Calculated properties

[LC-ωPBE-D3(BJ)/SMD//B3LYP-D4] wet chemical oxidation of the Ge-Si bond in SiGe (cluster model GeH2(SiH3)-SiH3) by aqueous H2O2, 1 further explicit water, etchant at 1 mol/L, an alternative to the lowest path found, one-step oxidation (remark: this method missed its lab check; ωB97M-V's barriers for Ge and SiGe are far above those from measured etch rates): Gibbs energy barrier at 25 °C (largest rise from the reactants or any minimum reached first) = 151.3 kJ/mol
[ωB97M-V/C-PCM//B3LYP-D4] aqueous cleavage of the Si-N bond of SiCl(OH)2-NHSiH3 (a cluster model of nitride with leftover Cl) by H3PO4 with H3O⁺, 3 extra explicit H2O, [preassociated etchant] = 1 M, associative mechanism (remark: this method missed its lab check; ωB97M-V's Si-N barriers are far below those from measured etch rates): Gibbs energy barrier at 25 °C (largest rise from the reactants or any minimum reached first) = 39.7 kJ/mol, log10 of the Eyring rate per bond in s⁻¹ (25 °C, 1 mol/L of preassociated etchant) = 5.8
[LC-ωPBE-D3(BJ)/SMD//B3LYP-D4] aqueous reaction of water with the GeO2 model cluster Ge(OH)3-OGe(OH)3 that breaks the Ge–O bond, 1 further explicit water, in pure water, an alternative to the lowest path found, associative path (remark: this method missed its lab check): Gibbs energy barrier at 25 °C (largest rise from the reactants or any minimum reached first) = 75.8 kJ/mol
[DLPNO-CCSD(T)/CBS//B3LYP-D4 plus ωB97M-V/SMD solvation] the aqueous cleavage of the Ge-Si bond of GeH2(SiH3)-SiH3 (a cluster model of SiGe) by water, 2 further explicit waters, in pure water, an alternative to the lowest path found, direct path with no adduct (remark: this method missed its lab check; ωB97M-V's barriers for Ge and SiGe are far above those from measured etch rates): Gibbs energy barrier at 25 °C (largest rise from the reactants or any minimum reached first) = 230.9 kJ/mol
[r2SCAN-D4/SMD//B3LYP-D4] aqueous-phase scission of the hafnium–oxygen bond in Hf(OH)3-OHf(OH)3 (a molecular model for HfO2) by the F⁻ ion, 4 additional explicit water molecules, 1 M etchant, pathway in which the metal first binds the incoming group (remark: this method missed its lab check; the metal has fewer neighbors than in many solids, so may react far more easily than its film; the metal may hold too few waters; ωB97M-V's barriers on metals are below measured ones; forms with a further bridge, which can be much lower, were left out): Gibbs energy barrier at 25 °C (largest rise from the reactants or any minimum reached first) = 51.3 kJ/mol, log10 of the Eyring rate per bond in s⁻¹ (25 °C, 1 mol/L of etchant) = 3.8
[PBE0-D3(BJ)/SMD//B3LYP-D4] HF-mediated Si–N bond cleavage in the Si(NH2)3-NH2 cluster model of SiN_x in water, 1 M etchant, 6 more waters treated explicitly, associative channel (remark: this method missed its lab check; ωB97M-V's Si-N barriers are far below those from measured etch rates): Gibbs energy barrier at 25 °C (largest rise from the reactants or any minimum reached first) = 28.2 kJ/mol, log10 of the Eyring rate per bond in s⁻¹ (25 °C, 1 mol/L of etchant) = 7.8
[PBE0-D3(BJ)/SMD//B3LYP-D4] aqueous cleavage of the Si-C bond of SiF3-CH=CH2 (a cluster model of a low-k film, as made or after a plasma) by F⁻, 1 M etchant, 3 more waters treated explicitly, associative channel (remark: this method missed its lab check): Gibbs energy barrier at 25 °C (largest rise from the reactants or any minimum reached first) = 106.1 kJ/mol, log10 of the Eyring rate per bond in s⁻¹ (25 °C, 1 mol/L of etchant) = -5.8
[PBE0-D3(BJ)/SMD//B3LYP-D4] aqueous-phase scission of the hafnium–oxygen bond in Hf(OH)F2-OHf(OH)3 (a molecular model for HfO2) by the F⁻ ion, 3 additional explicit water molecules, 1 M etchant, pathway in which the metal first binds the incoming group (remark: this method missed its lab check; the metal has fewer neighbors than in many solids, so may react far more easily than its film; the metal may hold too few waters; ωB97M-V's barriers on metals are below measured ones; forms with a further bridge, which can be much lower, were left out): Gibbs energy barrier at 25 °C (largest rise from the reactants or any minimum reached first) = 67.0 kJ/mol, log10 of the Eyring rate per bond in s⁻¹ (25 °C, 1 mol/L of etchant) = 1.1